DFT results

crystal	space group	method	result
Hg4S3Te	Pmn21	PET-MAD-S 1.6 (machine-learned potential)	Hill shear modulus 13.30 GPa; Hill-averaged Young's modulus 36.64 GPa; maximum phonon frequency at Γ (simulation cell) 267.4 cm⁻¹; VRH Poisson's ratio 0.378; longitudinal wave velocity of the polycrystalline aggregate 2.993 km s⁻¹; polycrystalline transverse sound velocity 1.328 km s⁻¹
Ba₂Mg₂P₂O	I4/mmm	HSE06	E_form -1.5 eV atom⁻¹